First-principles data

Compound & Space group & Case & Functional & Bulk elastic modulus [GPa] \\
\hline
orthorhombic Mo$_2$OsB$_2$ & Pnnm & - & r2SCAN & 339 \\
Zr4NiSb & P4/mcc & no spin & r2SCAN & 116 \\